DFT results

Ga₂AlBP₄ [P3m1], Se_P (next to 1 Al and 3 Ga), 1-in-16 replacement | DFT (r2SCAN) | substitutional energy: 0.79 eV